First-principles data

Compound  Symmetry  Functional  Result
NpI2Br  C2/m, monoclinic  r²SCAN+rVV10  magnetisation 0.28 T
LaFeO4  I41/amd, tetragonal  r²SCAN+U  magnetisation 0.39 T
Cs2KThAt6  P4/mmm, tetragonal  r²SCAN+rVV10  magnetisation 0.021 T; spin polarisation at Fermi level 100 %
CoNi15Al4  P4/mmm, tetragonal  r²SCAN  magnetisation 0.43 T; spin polarisation at Fermi level -61 %
Ni3PtO  Pm-3m, cubic  r²SCAN  magnetisation 0.22 T; spin polarisation at Fermi level -20 %
TiCrMn  Imma, orthorhombic  r²SCAN  magnetisation 0.25 T; spin polarisation at Fermi level 13 %
CeSbBr6  C2/m, monoclinic  r²SCAN+rVV10  magnetisation 0.042 T
Rb2NaNpBr6  P21/c, monoclinic  r²SCAN+U  magnetisation 0.13 T
Ti3CoPt2  P4/mmm  r²SCAN  magnetisation 0.27 T; spin polarisation at Fermi level 35 %
SrLaMnO4  Cmcm, orthorhombic  r²SCAN+U  magnetisation 0.49 T; spin polarisation at Fermi level 100 %
haydeeite (Cu3Mg(OH)6Cl2)  -  r²SCAN+U+rVV10  magnetisation 0.18 T
Ag2VO(P2O7)  P21/c, monoclinic  r²SCAN+U  magnetisation 0.036 T